Simulation summary

| crystal | case | theory | remark | work function after adsorption [eV] |
|---|---|---|---|---|
| bare NiAl (110) substrate | intact adsorbed TaF5, θ = 1.08 nm⁻² | r²SCAN on r²SCAN+rVV10 geometries | - | 5.49 |
| Ru(0001), with a quarter layer of O in hcp hollows (2×2) | intact adsorbed NF3, coverage 0.99 per nm² | r²SCAN on r²SCAN+rVV10 geometries | at best metastable, as a reacted form is lower | 5.02 |
| pristine (010) facet of Pnma NiSi (smallest lattice constant b) | reacted O3 (split into O (on Si) and 2 × O (on Ni and Si)), θ = 0.89 nm⁻² | r²SCAN on r²SCAN+rVV10 geometries | the thin slab distorts; the surface is metastable, as it has a lower form; other products may be lower | 5.07 |
| clean Cu(111) | reacted GeH4 (split into GeH3 (on Cu) and H (on Cu)), θ = 1.14 nm⁻² | r²SCAN on r²SCAN+rVV10 geometries | other products may be lower | 4.69 |